First-principles data

Task: estimate the MS1 result for AlIn2NAs2 in I-4m2 ((001) plane strained biaxially by -0.5%).
Answer: volume per atom 21.9 Å^3/atom

Task: estimate the PET-OMat-S (machine-learned potential) result for In2AuSrGe in I4mm ([110] axis strained uniaxially by +1%).
Answer: volume per atom 25.5 Å^3/atom

Task: estimate the HSE03 result for Ti2NbAlC2 in P3m1.
Answer: density of states within about 0.4 eV of the Fermi energy 0.275 states/eV per atom

Task: estimate the HSE06 hybrid DFT result for Pb3SrO4 in Pm-3m.
Answer: volume per atom 17.5 Å^3/atom

Q: What does MACE-MPA-0 (machine-learned potential) give for PtRu in P4/mmm ([100]–[001] shear strain: +5.4%) (remark: without LO-TO splitting)?
A: The maximum zone-center phonon frequency (no LO-TO splitting) is 188 1/cm.

Q: What does DFT-LDA give for VTiCN in R3m?
A: The calculated energy gap is 0.00 eV.

Q: What does DFT-LDA give for Y2Si in R-3m?
A: The volume per atom is 27.5 Å^3/atom.

Q: What does r2SCAN+rVV10 give for tellurium disulfide in C2?
A: The volume per atom is 27.0 Å^3/atom.